DFT results

CaYPt2 (P4/mmm, tetragonal), Y(Pt)^{0} center, periodic cell with 32 atoms; r²SCAN; mean outward relaxation of the nearest neighbours around the defect -0.002 Å; largest atomic shift in the host crystal 0.310 Å
BiInSb2Te6 (P1), neutral Sb vacancy (site 2 of 2), 30-atom cell; r²SCAN+D3(BJ); mean outward relaxation of the nearest neighbours around the defect -0.017 Å; largest atomic shift in the host crystal 0.190 Å
TiMo3Te8 (Cm, monoclinic), V(Te)^{0} center (site 2 of 4), periodic cell with 24 atoms; r²SCAN+rVV10; mean outward relaxation of the nearest neighbours around the defect -0.045 Å; largest atomic shift in the host crystal 0.068 Å
KNaHgTe2 (I-4m2), neutral Hg-on-Te antisite, 25-atom cell; r²SCAN; mean outward relaxation of the nearest neighbours around the defect -0.281 Å; largest atomic shift in the host crystal 0.812 Å
MgLa2Y (I-4m2, tetragonal), V(La)^{0} center (site 1 of 2), periodic cell with 36 atoms; r²SCAN; mean outward relaxation of the nearest neighbours around the defect -0.063 Å; largest atomic shift in the host crystal 0.278 Å
Sc6NbO12 (R-3, rhombohedral), V(Sc)^{0} center, periodic cell with 38 atoms; r²SCAN; mean outward relaxation of the nearest neighbours around the defect 0.335 Å; largest atomic shift in the host crystal 0.866 Å
Ca2CuGa3Al4 (P-4m2), neutral Ga-on-Al antisite (site 1 of 3), 30-atom cell; r²SCAN; mean outward relaxation of the nearest neighbours around the defect 0.005 Å; largest atomic shift in the host crystal 0.014 Å
Ba2AgZn3Sn4 (P-4m2, tetragonal), V(Sn)^{0} center (site 2 of 3), periodic cell with 30 atoms; r²SCAN; mean outward relaxation of the nearest neighbours around the defect 0.074 Å; largest atomic shift in the host crystal 0.141 Å
Al6As5Sb (C222, orthorhombic), As(Al)^{0} center (next to 3 As and 1 Sb), periodic cell with 24 atoms; r²SCAN; mean outward relaxation of the nearest neighbours around the defect 0.121 Å; largest atomic shift in the host crystal 0.253 Å
Ti3IrRhIn3 (P-6), neutral Ti vacancy, 24-atom cell; r²SCAN; mean outward relaxation of the nearest neighbours around the defect -0.030 Å; largest atomic shift in the host crystal 0.123 Å
Ca3Pd2 (R-3, rhombohedral), Pd(Ca)^{0} center (10-fold site), periodic cell with 30 atoms; r²SCAN; mean outward relaxation of the nearest neighbours around the defect -0.115 Å; largest atomic shift in the host crystal 0.203 Å
Sn3Ge2Si2 (P1, triclinic), Ge(Sn)^{0} center (next to 3 Ge and 1 Sn), periodic cell with 28 atoms; GGA-PBEsol; mean outward relaxation of the nearest neighbours around the defect -0.132 Å; largest atomic shift in the host crystal 0.165 Å